{"formula": "Ag2BaSnS4 (silver barium tin sulfide)", "sg": "I222", "xc": "vdW-DF-cx", "ΔE_f [eV per atom]": -0.81}
{"formula": "IrS2 (iridium sulfide)", "sg": "Fd-3m", "observed": "IrS2 (Pnma): formation enthalpy = -138 kJ/mol, or -0.4768 eV/atom", "xc": "r²SCAN", "ΔE_f [eV per atom]": -0.31}
{"formula": "ordered Ba0.5Sr0.5Cl2", "sg": "P-6", "xc": "r2SCAN+rVV10", "ΔE_f [eV per atom]": -2.98}
{"formula": "α-Na2UO4", "observed": "formation enthalpy = -452.5 kcal/mol (α, 298 K)", "xc": "r²SCAN", "ΔE_f [eV per atom]": -2.82}